## TiSi₂ (space group Fddd), C54 structure, axes b < a < c, in biaxial tension in (100), equal strains in the plane, free along its normal
DFT (PBEsol) results
remark: not checked against measurements; in r2SCAN an instability sets in before the peak
ideal biaxial strength (first peak of the true stress): 27.3 GPa
engineering biaxial strain at the peak stress: 12 %

## adsorbate-free Cu(111), C atom (bonded to H and 2 N) of intact adsorbed imidazole, adsorbed at an areal density of 1.14/nm²
r²SCAN on r²SCAN+rVV10 geometries results
Bader charge of C (ground state): 1.04 e
Bader charge of C (with the core hole, counting its charge): -0.26 e
adsorbate's gain of Bader electrons with the core hole (which overstates the charge transfer): 0.75

## bare a-InGaZnO₄ surface, surface Ga atom (bonded to 4 O, and to S of the adsorbate; 1.7 Å below the adsorbate-free surface's top heavy atom) beside intact adsorbed EtSH, adsorbed at an areal density of 0.86/nm²
HSE06 ΔSCF on r²SCAN+rVV10 geometries results
remark: its lab check passed, but had no case like this; one small patch, and a learned potential made the glass; at best metastable, as a reacted form is lower
core-level Ga 2p3/2 binding-energy shift (relative to the substrate's own line): -0.22 eV

## bare Al(111), band of the antisymmetric Hf-Cl stretch of Cl bonded to Hf (2 modes per cell) at the reacting site after the step HfCl4 → HfCl3* + Cl*, 1.1 nm² cell
r²SCAN+rVV10 results
remark: such values missed their lab check in r2SCAN+rVV10; the product may have lower forms
harmonic wavenumber (intensity-weighted mean): 359 cm-1

## SiI₂OC(CH₃)(CHC(CH₃)(O))/NiSi(111) (Ni/Si termination)
rev-vdW-DF2 results
remark: some starts fell apart, so it may be short-lived
net Bader charge on the adsorbate: -1.57 e
work function change on adsorption (one adsorbate per 1.54 nm²): -0.13 eV
highest harmonic wavenumber of the adsorbate: 3062 cm-1

## AlN(10-10), with one NH2 on each top Al and one H on each top N, band of the C-H stretch of CH3 bonded to N (mixed with the antisymmetric C-H stretch of CH3 bonded to N; the 2nd highest in wavenumber of 3 such; one mode per cell) at the reacting site after the step N-H* + Hf(NMe2)4 → N-Hf(NMe2)3* + HNMe2, 0.9 nm² cell
DFT (PBEsol) results
remark: not checked against measurements; the product may have lower forms; rough, from few k-points
infrared intensity (per cell, summed over both in-plane directions): 27 km/mol

## OH⁻ + TaCl₂ fragmentation channel in DEA to gaseous TaCl₂(OH)
CCSD(T)//ωB97X-D3(BJ) results
remark: not checked against measurements; a ground state's spin is unsure
thermochemical threshold energy at 0 K: 3.65 eV

## gaseous Si(iPr)4
PBE0-D3(BJ) results
Si-C distance (centre to ligand): 1.904 Å
intrinsic atomic orbital charge on the central Si: 1.06 e
Bader charge on the central Si: 2.77 e

## AlSb (space group F-43m), Ta on Al's site
r²SCAN+rVV10 with HSE06 band edges results
remark: spin-orbit coupling matters here, and is left out; less sure for a partly filled d or f shell; a charge may not be stable
transition level above valence band (+2/+1): 0.09 eV
transition level below conduction band (+2/+1): 1.67 eV
transition level above valence band (0/-1): 1.65 eV
transition level below conduction band (0/-1): 0.11 eV
transition level above valence band (-1/-2): 1.71 eV
transition level below conduction band (-1/-2): 0.04 eV

## gaseous Ta(NtBu)(NEt2)2, name: (tert-butylimido)bis(diethylamido)tantalum
ωB97M-V//ωB97X-D3(BJ) results
Ta 5d share of the orbital emptied by vertical ionization: 63 %
Ta 6s share of the orbital emptied by vertical ionization: 29 %
root-mean-square radius of the orbital emptied by vertical ionization: 1.6 Å

## Ge (Fd-3m) doped with 1.56 at.% substitutional Ga (6.8×10²⁰ cm⁻³), periodically repeated neutral dopants, lattice constants fixed at the undoped r2SCAN values, no SOC, L-point conduction band edge
LAK on r²SCAN geometries results
remark: not checked against measurements
Fermi level below the valence band edge (undoped host with as many holes in rigid bands): 0.322 eV
density of states at the Fermi level (undoped host with as many holes in rigid bands): 3.5e+21 per eV per cm³

## rocksalt MgO with 2 Mg replaced by Be in a supercell of 16 formula units, one quasi-random cell, (001) film clamped to the lattice of NbN, space group P1, pseudocubic axes a ≤ b, single domain at 0 K and fixed strain
DFT (PBEsol) results
remark: not checked against measurements; r2SCAN+rVV10 misses the rise in permittivity seen in real (Be,Mg)O films
permittivity between fields of ±1 MV/cm (normal to the film): 7.98
polarization induced by 1 MV/cm (normal to the film): 0.62 μC/cm²
energy density stored at 1 MV/cm (normal to the film): 0.31 J/cm³

## electron-impact fragmentation of HfF₂(NH₂) gas into the positive ion HfF₂⁺ and the negative ion NH₂⁻
PBE0-D3(BJ)//ωB97X-D3(BJ) results
remark: not checked against measurements
thermochemical threshold energy at 0 K: 11.51 eV

## a-Al₂O₃ with a surface OH coverage of 7.2 per nm², MoO2Cl2 adsorbed on a full inhibitor layer of chlorotrimethylsilane (bound by SiMe3Cl + H* → SiC3H9* + HCl; 2.7 per nm²), supercell area of 1.11 nm²
rev-vdW-DF2//r²SCAN+rVV10 results
remark: not checked against measurements; one patch of a glass that a learned potential made; the slab has a lower form
molecular adsorption energy (negative if bound): -0.46 eV

## reaction [Mn(NO₃)(H₂O)₅]⁺(aq) ⇌ [Mn(NO₃)(OH)(H₂O)₄](aq) + H⁺(aq), ligand, in any protonation state: nitrate
ωB97M-V/SMD//B3LYP-D4 with 12 explicit outer waters results
remark: this method missed its lab check; the method's mean absolute error on like measurements is 1.6 log units
pKa at 25 °C: 8.1
standard Gibbs energy of reaction at 25 °C: 46.5 kJ/mol

## clean molybdenum (110) surface, reaction Ru(EtCp)2 → C14H17Ru* + H* (by C-H scission; Ru(EtCp)2 = bis(ethylcyclopentadienyl)ruthenium) at a full inhibitor layer of butylphosphonic acid (bound by BuPO3H2 → PC4H10O3* + ½ H2; 5.9 per nm²), 1.54 nm² periodic slab, gas held at 10 Pa
transition-state theory on r²SCAN+rVV10 results
remark: not checked against measurements; a surface atom is drawn up, over an unknown barrier; an inhibitor lifts off the surface, over an unknown barrier; from a constrained structure, not a true saddle; includes a rearrangement of the surface; its electronic state is in doubt; the final products' energy is unknown; the inhibitors move aside, over an unknown barrier; with estimated vibrations
log10 of the net rate per site in s⁻¹, ignoring competing reactions (150 °C): -104.6
log10 of the net rate per site in s⁻¹, ignoring competing reactions (250 °C): -84.9
log10 of the net rate per site in s⁻¹, ignoring competing reactions (350 °C): -71.5

## N₂H₄ on a Si₀.₅Ge₀.₅(100) slab with Si-bound OH and Ge-bound H on each dimer, on alternating sides of the row, intact molecule, surface coverage 0.82 nm^-2
r²SCAN+rVV10 results
remark: not checked against measurements; one random arrangement of the alloy
adsorption energy (negative if bound): -0.81 eV

## In-Ga-Zn oxide (amorphous, 3:1:2 metal atomic ratio), In atom (with a share of the trapped electrons; neighbours O at 2.08, 2.12, 2.19, 2.20 and 2.34 Å; nearest metal Ga at 3.07 Å; 2.19 Å from the defect) at an O vacancy holding one H (charge -1; as H on metal; the missing O was bonded to 3 In; nearest metals In at 1.5 Å, In at 2.2 Å, Ga at 2.5 Å, In at 2.7 Å and In at 3.5 Å)
r²SCAN ΔSCF results
remark: not checked against measurements; a learned potential made the glass; it may ionize in a larger cell; metals trap two of the electrons, and in HSE06 such forms are almost never as stable as charge +1; includes a lasting rearrangement of the glass; without the cell's charged background, about 0.2 eV higher per unit of positive charge
core-level In 3d binding-energy shift (relative to its element's mean in the defect-free film): -0.17 eV

## Al₀.₇₅Sc₀.₂₅N (wurtzite), La content 8.33% of cation sites, (0001) film, -2% biaxial strain, one Al₃₂Sc₁₂La₄N₄₈ SQS, single-domain
DFT (r2SCAN) results
remark: not checked against measurements
elastic constant C11: 287 GPa
elastic constant C12: 156 GPa
elastic constant C13: 118 GPa
elastic constant C33: 260 GPa
elastic constant C44: 72 GPa

## Si(111), with one H on each top Si atom, etch step (*Si)GeH2Cl → *SiH + GeHCl(g) (GeHCl leaving), 1.15 nm² cell
r²SCAN+rVV10 results
remark: the saddle covers only part of the step
Si-H distance at the transition state (a bond that the reaction forms): 1.88 Å
Ge-H distance at the transition state (a bond that the reaction breaks): 1.71 Å
Ge-Si distance at the transition state (a bond that the reaction breaks): 2.41 Å
lower bound on the transition state's imaginary frequency: 384 cm-1

## amorphous SiO2 with 4.1 Si-CH3 per nm², C atom (in a molecule with no bond to the surface; bonded to 3 F and C; one of 2 alike) of intact adsorbed hexafluoroacetylacetone (enol), coverage 0.69 per nm²
r²SCAN ΔSCF on r²SCAN+rVV10 geometries results
remark: not checked against measurements; one small patch, and a learned potential made the glass; at best metastable, as a reacted form is lower
core-level C 1s binding-energy shift (relative to C bonded to 3 F and C in gaseous Hhfac, 1.32, 1.34, 1.35 and 1.54 Å from its heavy neighbours): -1.17 eV
initial-state part of the C 1s shift (relative to C bonded to 3 F and C in gaseous Hhfac, 1.32, 1.34, 1.35 and 1.54 Å from its heavy neighbours): -0.39 eV
final-state (screening) part of the C 1s shift (relative to C bonded to 3 F and C in gaseous Hhfac, 1.32, 1.34, 1.35 and 1.54 Å from its heavy neighbours): -0.78 eV

## SnO2 (P42/mnm) with Si on 4.17% of the Sn sites (1.1×10²¹ cm⁻³), periodic array of neutral dopants, at the undoped r2SCAN lattice, no spin-orbit coupling
DFT (r2SCAN) results
remark: not checked against measurements
shift on doping of the lowest level into which the valence band edge splits: -0.285 eV
spectral weight of the lowest level into which the valence band edge splits: 12 %
shift on doping of the second-lowest level into which the valence band edge splits: 0.152 eV
spectral weight of the second-lowest level into which the valence band edge splits: 85 %

## AlMe3 adsorbed on bare GaN(10-10), coverage 1.01 per nm², intact
ωB97M-V//r²SCAN+rVV10 results
remark: not checked against measurements; partly dissociated, with a bond stretched by over 18%; at best metastable, as a reacted form is lower in r2SCAN+rVV10
adsorption energy (against half a free Al2Me6 molecule): -2.02 eV

## aqueous conversion of [Pb(C2H3O2)(H2O)3]⁺ (roughly square pyramidal, singlet, ligand bound by 2 carboxyl O) to [Pb(C2H3O2)(H2O)4]⁺ (square pyramidal, singlet, ligand bound by 1 carboxyl O), balanced by liquid water; ligand, in any protonation state: acetate
r²SCAN-D4/SMD//B3LYP-D4 with no outer waters results
remark: not checked against measurements
standard Gibbs energy change at 25 °C: 11.7 kJ/mol